Compound & Functional & Remark & Thermochemical threshold energy at 0 K [eV] \\
\hline
polar dissociation of an isolated Si$_{3}$H$_{8}$ molecule to Si$_{2}$H$_{5}$⁺ and SiH$_{3}$⁻ by electron impact & r²SCAN-D4//ωB97X-D3(BJ) & not checked against measurements & 9.54 \\